Computed values

compound & case & functional & remark & result \\
\hline
Si3Ge (P-4m2) with Te on 3.12% of the Ge sites (3.8×10²⁰ cm⁻³) & ordered alloy, periodic array of neutral dopants, at the undoped r2SCAN lattice, no spin-orbit coupling & HSE06 on r²SCAN geometries & not checked against measurements & number of free electrons per dopant 2; computed band gap of the undoped host 0.905 eV \\
InN:Si (P6₃mc) with [Si] = 4.5×10²⁰ cm⁻³ (1.39% of In sites) & periodic array of neutral dopants, at the undoped r2SCAN lattice, no spin-orbit coupling & TASK on r²SCAN geometries & not checked against measurements & number of free electrons per dopant 1 \\
cubic BN (F-43m) with Sn/(Sn+B) = 3.12% (2.7×10²¹ cm⁻³) & periodic array of neutral dopants, at the undoped r2SCAN lattice, no spin-orbit coupling & DFT-r2SCAN & not checked against measurements & number of free electrons per dopant 1 \\
bulk BP (F-43m) in which 1.56% of the boron sites are occupied by carbon (impurity density 6.7×10²⁰ cm⁻³) & periodic array of neutral dopants, at the undoped r2SCAN lattice, no spin-orbit coupling & DFT-r2SCAN & not checked against measurements & number of free electrons per dopant 1 \\
bulk AlP (F-43m) in which 1.56% of the phosphorus sites are occupied by sulfur (impurity density 3.8×10²⁰ cm⁻³) & periodic array of neutral dopants, at the undoped r2SCAN lattice, no spin-orbit coupling & DFT-r2SCAN & not checked against measurements & number of free electrons per dopant 1 \\
ZnTe (F-43m) with I on 3.12% of the Te sites (5.6×10²⁰ cm⁻³) & periodic array of neutral dopants, at the undoped r2SCAN+rVV10 lattice, no spin-orbit coupling & LAK on r²SCAN geometries & not checked against measurements & number of free electrons per dopant 1 \\
InN (P63mc) with Te on 6.25% of the N sites (2.0×10²¹ cm⁻³) & periodic array of neutral dopants, at the undoped r2SCAN lattice, no spin-orbit coupling & TASK on r²SCAN geometries & not checked against measurements & number of free electrons per dopant 1 \\
bulk InSb (F-43m) in which 1.56% of the antimony sites are occupied by tellurium (impurity density 2.3×10²⁰ cm⁻³) & periodic array of neutral dopants, at the undoped r2SCAN+rVV10 lattice, no spin-orbit coupling & TASK on r²SCAN geometries & not checked against measurements & number of free electrons per dopant 1 \\